Simulation summary

Formula  Space group  Functional  Result
BaAgCl6  C2/m  r2SCAN  density of states within about 0.2 eV of the Fermi level 0.294 states/eV per atom
Y4PdAl3  Pmm2  LAK  density of states within about 0.2 eV of the Fermi level 0.697 states/eV per atom
Mo2CrPdN  P4/mmm  WC  density of states within about 0.2 eV of the Fermi level 0.956 states/eV per atom; spin polarisation near the Fermi level 1.66 %; largest spin moment on one atom 0.596 μB
NbFe2B4  Immm  r2SCAN  density of states within about 0.2 eV of the Fermi level 0.400 states/eV per atom; spin polarisation near the Fermi level -52.77 %; largest spin moment on one atom 1.407 μB
Sn4CdTe5  I4  HSE06  density of states within about 0.2 eV of the Fermi level 0.081 states/eV per atom
BaAlBr6  Fm-3m  r2SCAN  density of states within about 0.2 eV of the Fermi level 1.350 states/eV per atom
WPt4Ag3  I4/mmm  optB88-vdW  density of states within about 0.2 eV of the Fermi level 0.574 states/eV per atom
YSc2InC  P4/mmm  r²SCAN-L  density of states within about 0.2 eV of the Fermi level 0.160 states/eV per atom